First-principles data

[SOGGA] ZnScMg2 (space group I4/mmm, No. 139) (remark: doubtful: it includes the strain energy of another functional's geometry): formation enthalpy = -0.17 eV per atom
[r2SCAN-L] CaLa2As2 (space group P4/mbm) (remark: doubtful: it includes the strain energy of another functional's geometry): formation enthalpy = -1.38 eV per atom
[hybrid DFT (HSE06)] Cr4GeSe8 (space group R-3m): largest local spin magnetic moment μ_spin = 3.172 μ_B
[DFT (r2SCAN)] (11-20) MnScCsBr6 surface (space group P312, No. 149), 3.4 Å thick film: IP = 6.07 eV